Calculations on Ga3Mg6SiGe2 (C2) with HSE06 yield a density of states within about 0.4 eV of the Fermi level of 0.170 states/eV per atom and an energy of mixing from Mg2GaSi and Mg2GaGe in the Amm2 structure of 0.261 meV/atom. Calculations on ordered InP0.8Sb0.2 (Imm2) with PET-MAD-S 1.6 (machine-learned potential) yield a shear modulus (Hill average) of 27.85 GPa, a Young's modulus (Hill average) of 72.26 GPa, a Poisson's ratio (Hill average) of 0.297, a Vickers hardness (empirical estimate) of 4.206 GPa, a longitudinal speed of sound in a polycrystal of 4.400 km/s and a transverse speed of sound in a polycrystal of 2.365 km/s. With SCAN+rVV10, we obtain for HgSr2O3 (R-3m) (lattice parameters set to Ba2HgO3 values) a computed band gap of 2.27 eV. Calculations on ordered BaHf0.5Ti0.5RhP2 (C222) with r²SCAN+SOC yield a density of states within about 0.4 eV of the Fermi level of 0.410 states/eV per atom.